We ran DFT-PBE on the Pt2Al3 (0001) surface [P-3m1, no. 164] (10.5-Å-thick slab) and found that its surface formation energy is 1.43 J m⁻².

When the Ga3PAsSb (11-20) surface [P3m1, no. 156] (6.2-Å-thick slab) is calculated with WC, the CBM depth below vacuum is 4.72 eV.

When the Ca2VN3 (001) surface [C2/c, no. 15] (11.5-Å-thick slab) is calculated with DFT-PBEsol, the surface formation energy is 1.15 J m⁻².

We ran revPBE on a two-dimensional (2D) nanosheet of Sn2S3Se and found that its IP is 6.22 eV.

We ran DFT-PBEsol on the B20 MnSi (001) surface [P213, no. 198] (4.5-Å-thick slab) and found that its average nearest-neighbor distance ⟨dNN⟩ is 2.336 Å, its film thickness t from the outermost nuclear positions is 2.991 Å and its minimum atomic pair distance r_min is 2.305 Å.

When a neutral Re vacancy in WReO6 [P4/mmm] (32-atom cell) is calculated with DFT-PBE, the average outward movement of the atoms coordinating the defect site is 0.061 Å and the maximum change in position of a host atom is 0.223 Å.

We ran DFT (LDA) on Zr substituting for Ti (6-fold site) in Ti3W3Al2C4 [P-3m1] (16.7% Zr) and found that its near-Fermi-level density of states (DOS, window half-width ≈ 0.4 eV) is 0.413 states/eV per atom.

We ran DFT-PBEsol on the InN (110) surface [F-43m, no. 216] (10.6-Å-thick slab) and found that its IP is 5.29 eV.